DFT results

cluster of 3 W atoms on TiN(111) where the next N layer is replaced in full by O, minimum-energy surface-parallel geometry
functional: r2SCAN+rVV10
remark: an idealized termination
shortest W-W internuclear distance in the cluster: 2.31 Å
d_min to surface O: 2.01 Å
Q_Bader of the cluster: 1.76 e
sum of the Hirshfeld spin moments of the cluster atoms: 0.0 Bohr magnetons
adhesion energy from a single-point free-cluster reference at the supported geometry (positive if bound): 5.48 eV